Computed values

- cubic Zn₁₂Mn in No. 204, with the lattice vectors of MnAl₁₂: r2SCAN reflectance R at λ = 589 nm 81.49 %, refractive index n (λ = 589 nm) 1.935, extinction coefficient k at 589 nm 5.761, refractive index n (λ = 193 nm) 0.326, extinction coefficient k at 193 nm 1.767
- monoclinic Pd₂La₃Ge₄ in No. 12, +0.5% strain applied along the [010] axis: PBEsol mean density of states in a window of roughly ±0.2 eV centred on E_F 0.545 states/eV per atom, elastic strain energy 0.145 meV atom⁻¹, σ_uniaxial (tensile > 0) 0.520 GPa
- C2ClNO in P-1, at 1.5 GPa: N12-SX calculated minimum vertical band gap 4.869 eV
- tetragonal Ag₅FCl₄ in No. 139: SevenNet-l3i5+D3(BJ) (machine-learned potential) formation energy per atom -0.54 eV per atom
- LT-PtTiGe, +1.5% strain applied along the [110] axis: HSE06 calculated electronic band gap 1.58 eV
- tetragonal AlGa₆La in No. 123, +1% strain applied along the [110] axis: PBEsol V/N 19.8 Å³/atom
- cubic BiAlCa₂O₆ in No. 225: LDA (remark: doubtful: it includes the strain energy of another functional's geometry) formation energy per atom -2.49 eV per atom
- trigonal AgAuCl₆ in No. 149, pressure: 1.5 GPa: HSE06 V/N 23.5 Å³/atom
- rhombohedral Ga₂AsSb in No. 160, (101̄0) plane strained biaxially by +1%: r2SCAN mean density of states in a window of roughly ±0.2 eV centred on E_F 0.019 states/eV per atom
- orthorhombic TiSiO₄ (titanium orthosilicate) in No. 47: PBEsol (remark: without LO-TO splitting) top zone-centre optical mode 895 cm-1
- TaPd in Pm-3m: HSE06 calculated electronic band gap 0.00 eV
- tetragonal Bi₂Mg₄O in No. 139: r2SCAN (remark: doubtful: the gap is so narrow that the bands may be inverted) average electron effective mass 0.23 m_e
- NbAg2 in P6/mmm, +3.38% shear strain between [0001] and [1-100]: PBEsol mean density of states in a window of roughly ±0.2 eV centred on E_F 0.316 states/eV per atom, average Fermi velocity 5.035 10⁵ m/s, elastic strain energy 2.444 meV atom⁻¹, stress in shear 1.393 GPa
- Cu2Al2GeO6 in C2/m: optB88-vdW calculated minimum vertical band gap 1.667 eV
- In4HgS3 in P2/c: PET-OMAD-S (machine-learned potential) V/N 22.9 Å³/atom
- trigonal LiRbGeF₆ in No. 149: PET-MAD-S 1.6 (machine-learned potential) bulk elastic modulus 31 GPa
- orthorhombic MoSi₃C₄ in No. 42, Aem2 ordered phase: RPA@PBEsol (remark: doubtful: it includes the strain energy of another functional's geometry) formation energy per atom 0.21 eV per atom
- tetragonal Pb₂HgMgAs₄ in No. 82, with the lattice vectors of MgHgSn₂As₄: MACE-MPA-0 (machine-learned potential) G_VRH 5.52 GPa, VRH Young's modulus 16.05 GPa, C11 62.94 GPa, C12 54.23 GPa, C13 53.95 GPa, C33 64.71 GPa
- LuScCu2Si2 in P-6m2: r2SCAN (remark: doubtful: it includes the strain energy of another functional's geometry) formation energy per atom -0.67 eV per atom
- monoclinic Sn₃Ge₇Si₂ in No. 8, (010) plane strained biaxially by +1%: GFN1-xTB (tight binding) V/N 25.9 Å³/atom
- orthorhombic MnHf₂CrZr₂ in No. 63: WC calculated electronic band gap 0.00 eV
- trigonal RhSrO₆Br in No. 149: RPA@r²SCAN formation energy per atom -0.83 eV per atom
- cubic NiRuMoNb in No. 216: LDA calculated electronic band gap 0.00 eV
- Ni3In2 in P-3m1: PET-OMat-S (machine-learned potential) G_VRH 22.08 GPa, VRH Young's modulus 62.08 GPa, C11 150.5 GPa, C12 109.8 GPa, C13 77.58 GPa, C33 159.5 GPa
- AgHgSI in Pmma, +2.4% biaxial strain in the (001) plane, other dimensions held: DSH calculated electronic band gap 2.73 eV
- Ni2AuCuSn4 in P-3m1: HSE06 lowest optical phonon frequency at Γ (imaginary shown as negative) 64.94 cm-1
- orthorhombic Al₆VTa in No. 38: r2SCAN mean density of states in a window of roughly ±0.4 eV centred on E_F 0.197 states/eV per atom, E − E(P4/mmm ordering) 1.792 meV atom⁻¹
- rhombohedral CuO (copper monoxide) in No. 160: rMGGAC mean density of states in a window of roughly ±0.2 eV centred on E_F 1.129 states/eV per atom
- orthorhombic SnCoRhBaSi in No. 44, with the lattice vectors of SrRhCoSnSi: r2SCAN mean density of states in a window of roughly ±0.2 eV centred on E_F 0.399 states/eV per atom
- monoclinic C₆H₈N₂O₂ in No. 14, (010) plane strained biaxially by -2%: HSE06+D3 maximum first-shell bond length around oxygen 1.286 Å, out-of-plane strain ε_⊥ for the (010) orientation 0.897 %
- tetragonal RhLi₄O₄ in No. 87: HSE06 G_VRH 31.70 GPa, VRH Young's modulus 82.53 GPa, C11 98.63 GPa, C12 49.32 GPa, C13 56.86 GPa, C33 101.6 GPa
- Ag3AuHg2O8 in P-1: PBEsol calculated minimum vertical band gap 0.853 eV